DFT results

| Crystal | Space group | System | Functional | Remark | Result |
|---|---|---|---|---|---|
| CsP7 | Pbcm | (100) slab, top layer P, then 2 P, from the bulk band edges | HSE06 | - | E_vac − E_VBM 4.50 eV |
| AgVO3·H2O | Pnma | Cl on O's site, site 4c at 0.2 0.25 0.23, in the growth that favours it most | r²SCAN+rVV10 with HSE06 band edges | further charges may be stable | defect formation energy at mid-gap 1.05 eV |